Simulation summary

* CuCNS (space group #186), shear strain of +1.8% between the [0001] and [1-100] directions: r²SCAN lowest zone-centre optic mode frequency (negative when imaginary) 26.64 1/cm, ε∞ (isotropic average) 4.588, long-wavelength refractive index n∞ averaged over polarisation directions 2.142
* Ti4NiAu (space group #123): LDA average volume per atom 14.9 Å³ per atom